DFT (PBE) gives Ta<sub>3</sub>NbO<sub>10</sub> [Pm] a lattice parameter a of 6.861 Å, a b of 3.886 Å, a c of 7.736 Å, a density of 6.681 g cm⁻³, an average nearest-neighbor distance of 1.943 Å and a β (conventional cell) of 106.5 degrees.

DFT-LDA predicts that CoNiGeSi [Pmn2<sub>1</sub>] has a lattice parameter a of 3.200 Å, a b of 5.209 Å, a c of 5.744 Å, a density of 7.573 g cm⁻³ and an average nearest-neighbor distance of 2.263 Å.